hybrid DFT (HSE06) run on Ba4In2Te2S5 [P4/mbm, No. 127], indium 3d5/2 core state finished: binding energy from the valence band top = 441.15 eV
hybrid DFT (HSE06) run on SnGeTe2 [Pm, No. 6], germanium 3d5/2 core state finished: binding energy from the valence band top = 29.68 eV